First-principles data

* amorphous Hf63Y27Si10 oxide: r2SCAN+rVV10 (remark: a learned potential made the glass) Born effective charge averaged over Hf atoms 4.83 e, Born effective charge averaged over O atoms -2.39 e, Born effective charge averaged over Si atoms 3.47 e, Born effective charge averaged over Y atoms 3.91 e
* Sn₀.₃₁Zn₀.₃Si₀.₂₄Ga₀.₁₅Ox glass: r2SCAN+rVV10 (remark: a learned potential made the glass) Born effective charge averaged over Ga atoms 2.94 e, Born effective charge averaged over O atoms -1.91 e, Born effective charge averaged over Si atoms 3.29 e, Born effective charge averaged over Sn atoms 3.93 e, Born effective charge averaged over Zn atoms 2.15 e
* amorphous Hf50Al25La25 oxynitride with 11% N: r2SCAN+rVV10 (remark: a learned potential made the glass) Born effective charge averaged over Al atoms 2.87 e, Born effective charge averaged over Hf atoms 4.73 e, Born effective charge averaged over La atoms 4.19 e, Born effective charge averaged over N atoms -2.88 e, Born effective charge averaged over O atoms -2.43 e
* amorphous Ga30Si11Te59: r2SCAN+rVV10 (remark: a learned potential made the glass) Born effective charge averaged over Ga atoms 2.30 e, Born effective charge averaged over Si atoms 1.46 e, Born effective charge averaged over Te atoms -1.44 e
* Hf₀.₅Al₀.₃₉Si₀.₁₁Ox glass: r2SCAN+rVV10 (remark: a learned potential made the glass) Born effective charge averaged over Al atoms 2.96 e, Born effective charge averaged over Hf atoms 4.70 e, Born effective charge averaged over O atoms -2.15 e, Born effective charge averaged over Si atoms 3.42 e
* Hf₀.₅₄Sc₀.₂₅La₀.₂₁Ox glass: r2SCAN+rVV10 (remark: a learned potential made the glass) Born effective charge averaged over Hf atoms 4.91 e, Born effective charge averaged over La atoms 4.23 e, Born effective charge averaged over O atoms -2.52 e, Born effective charge averaged over Sc atoms 3.75 e
* Se₀.₆₈S₀.₂₇P₀.₀₅ glass: r2SCAN+rVV10 (remark: a learned potential made the glass) Born effective charge averaged over P atoms 1.78 e, Born effective charge averaged over S atoms -0.41 e, Born effective charge averaged over Se atoms 0.06 e
* HfSiZrOx glass (Hf:Si:Zr = 67:27:6): r2SCAN+rVV10 (remark: a learned potential made the glass) Born effective charge averaged over Hf atoms 4.78 e, Born effective charge averaged over O atoms -2.23 e, Born effective charge averaged over Si atoms 3.51 e, Born effective charge averaged over Zr atoms 4.84 e
* silicon aluminum magnesium boron oxynitride glass (Si₀.₃₅Al₀.₂₆Mg₀.₂₃B₀.₁₆O₀.₆₆₉N₀.₅₉₄): r2SCAN+rVV10 (remark: a learned potential made the glass) Born effective charge averaged over Al atoms 2.69 e, Born effective charge averaged over B atoms 1.97 e, Born effective charge averaged over Mg atoms 2.08 e, Born effective charge averaged over N atoms -2.20 e, Born effective charge averaged over O atoms -1.88 e, Born effective charge averaged over Si atoms 3.10 e
* In₀.₄₁Sn₀.₂₃Ga₀.₁₉W₀.₁₇Ox glass: r2SCAN+rVV10 (remark: a learned potential made the glass) Born effective charge averaged over Ga atoms 3.08 e, Born effective charge averaged over In atoms 3.43 e, Born effective charge averaged over O atoms -2.08 e, Born effective charge averaged over Sn atoms 4.15 e, Born effective charge averaged over W atoms 5.57 e
* amorphous Sb34Ge15Se51: r2SCAN+rVV10 (remark: a learned potential made the glass) Born effective charge averaged over Ge atoms 2.32 e, Born effective charge averaged over Sb atoms 2.05 e, Born effective charge averaged over Se atoms -2.05 e
* amorphous Sn72Al28 oxide: r2SCAN+rVV10 (remark: a learned potential made the glass) Born effective charge averaged over Al atoms 2.96 e, Born effective charge averaged over O atoms -2.03 e, Born effective charge averaged over Sn atoms 4.07 e
* Se₀.₅₅As₀.₃₉S₀.₀₆ glass: r2SCAN+rVV10 (remark: a learned potential made the glass) Born effective charge averaged over As atoms 1.74 e, Born effective charge averaged over S atoms -1.57 e, Born effective charge averaged over Se atoms -1.07 e
* Si₀.₈₉La₀.₁₁Ox glass: r2SCAN+rVV10 (remark: a learned potential made the glass) Born effective charge averaged over La atoms 3.68 e, Born effective charge averaged over O atoms -1.70 e, Born effective charge averaged over Si atoms 3.27 e
* amorphous As18Se43S39: r2SCAN+rVV10 (remark: a learned potential made the glass) Born effective charge averaged over As atoms 1.76 e, Born effective charge averaged over S atoms -0.65 e, Born effective charge averaged over Se atoms -0.17 e
* amorphous Hf60Y16Zr16Mg8 oxide: r2SCAN+rVV10 (remark: a learned potential made the glass) Born effective charge averaged over Hf atoms 4.93 e, Born effective charge averaged over Mg atoms 2.16 e, Born effective charge averaged over O atoms -2.49 e, Born effective charge averaged over Y atoms 3.96 e, Born effective charge averaged over Zr atoms 5.04 e
* hafnium lanthanum oxynitride glass (Hf₀.₇La₀.₃O₀.₇₄N₀.₇₄): r2SCAN+rVV10 (remark: a learned potential made the glass) Born effective charge averaged over Hf atoms 4.61 e, Born effective charge averaged over La atoms 4.24 e, Born effective charge averaged over N atoms -3.33 e, Born effective charge averaged over O atoms -2.76 e
* HfSiTiZrOx glass (Hf:Si:Ti:Zr = 54:24:11:11): r2SCAN+rVV10 (remark: a learned potential made the glass) Born effective charge averaged over Hf atoms 4.89 e, Born effective charge averaged over O atoms -2.28 e, Born effective charge averaged over Si atoms 3.71 e, Born effective charge averaged over Ti atoms 4.56 e, Born effective charge averaged over Zr atoms 4.99 e
* silicon aluminum oxynitride glass (Si₀.₆₆Al₀.₃₄O₁.₅₄₄N₀.₁₉₁): r2SCAN+rVV10 (remark: a learned potential made the glass) Born effective charge averaged over Al atoms 2.68 e, Born effective charge averaged over N atoms -1.99 e, Born effective charge averaged over O atoms -1.70 e, Born effective charge averaged over Si atoms 3.17 e
* Zr₀.₃₆La₀.₂₆Si₀.₂₆Ti₀.₁₂Ox glass: r2SCAN+rVV10 (remark: a learned potential made the glass) Born effective charge averaged over La atoms 4.23 e, Born effective charge averaged over O atoms -2.31 e, Born effective charge averaged over Si atoms 3.41 e, Born effective charge averaged over Ti atoms 4.43 e, Born effective charge averaged over Zr atoms 4.99 e
* Si₀.₅₇Al₀.₃₈B₀.₀₅Ox glass: r2SCAN+rVV10 (remark: a learned potential made the glass) Born effective charge averaged over Al atoms 2.66 e, Born effective charge averaged over B atoms 2.18 e, Born effective charge averaged over O atoms -1.64 e, Born effective charge averaged over Si atoms 3.17 e
* silicon strontium aluminum oxynitride glass (Si₀.₅₇Sr₀.₃₅Al₀.₀₈O₀.₈₇₃N₀.₄₉₁): r2SCAN+rVV10 (remark: a learned potential made the glass) Born effective charge averaged over Al atoms 2.58 e, Born effective charge averaged over N atoms -2.22 e, Born effective charge averaged over O atoms -1.92 e, Born effective charge averaged over Si atoms 2.99 e, Born effective charge averaged over Sr atoms 2.46 e
* Si₀.₅B₀.₃₁Ti₀.₁₉Ox glass: r2SCAN+rVV10 (remark: a learned potential made the glass) Born effective charge averaged over B atoms 2.44 e, Born effective charge averaged over O atoms -1.74 e, Born effective charge averaged over Si atoms 3.43 e, Born effective charge averaged over Ti atoms 3.90 e
* S₀.₅₅As₀.₄₅ glass: r2SCAN+rVV10 (remark: a learned potential made the glass) Born effective charge averaged over As atoms 1.62 e, Born effective charge averaged over S atoms -1.32 e
* In₀.₅₉Al₀.₃₃Si₀.₀₈Ox glass: r2SCAN+rVV10 (remark: a learned potential made the glass) Born effective charge averaged over Al atoms 2.84 e, Born effective charge averaged over In atoms 3.23 e, Born effective charge averaged over O atoms -2.01 e, Born effective charge averaged over Si atoms 3.25 e
* amorphous Si45C22H22N11 at 2.372 g/cm³: r2SCAN+rVV10 (remark: a learned potential made the glass) Born effective charge averaged over C atoms -2.50 e, Born effective charge averaged over H atoms -0.53 e, Born effective charge averaged over N atoms -2.87 e, Born effective charge averaged over Si atoms 2.17 e
* Ta₀.₄₄Ti₀.₃Si₀.₂₁La₀.₀₅Ox glass: r2SCAN+rVV10 (remark: a learned potential made the glass) Born effective charge averaged over La atoms 4.55 e, Born effective charge averaged over O atoms -2.35 e, Born effective charge averaged over Si atoms 3.96 e, Born effective charge averaged over Ta atoms 6.06 e, Born effective charge averaged over Ti atoms 4.76 e
* silicon-selenium glass (50 at.% Si and 50 at.% Se): r2SCAN+rVV10 (remark: a learned potential made the glass) Born effective charge averaged over Se atoms -1.33 e, Born effective charge averaged over Si atoms 1.33 e
* amorphous Si67B19Al14 oxide: r2SCAN+rVV10 (remark: a learned potential made the glass; the cells have voids) Born effective charge averaged over Al atoms 2.64 e, Born effective charge averaged over B atoms 2.21 e, Born effective charge averaged over O atoms -1.59 e, Born effective charge averaged over Si atoms 3.17 e
* silicon aluminum lanthanum oxynitride glass (Si₀.₄₁Al₀.₃La₀.₂₉O₀.₉₉₉N₀.₄₇): r2SCAN+rVV10 (remark: a learned potential made the glass) Born effective charge averaged over Al atoms 2.68 e, Born effective charge averaged over La atoms 4.01 e, Born effective charge averaged over N atoms -2.42 e, Born effective charge averaged over O atoms -2.10 e, Born effective charge averaged over Si atoms 3.11 e
* silicon boron oxynitride glass (Si₀.₅₂B₀.₄₈O₁.₂₅₈N₀.₃₃₄): r2SCAN+rVV10 (remark: a learned potential made the glass) Born effective charge averaged over B atoms 2.07 e, Born effective charge averaged over N atoms -1.85 e, Born effective charge averaged over O atoms -1.64 e, Born effective charge averaged over Si atoms 3.22 e
* lanthanum hafnium silicon oxynitride glass (La₀.₄₆Hf₀.₃₈Si₀.₁₆O₁.₆₁₅N₀.₁₀₃): r2SCAN+rVV10 (remark: a learned potential made the glass) Born effective charge averaged over Hf atoms 4.67 e, Born effective charge averaged over La atoms 4.13 e, Born effective charge averaged over N atoms -2.86 e, Born effective charge averaged over O atoms -2.42 e, Born effective charge averaged over Si atoms 3.22 e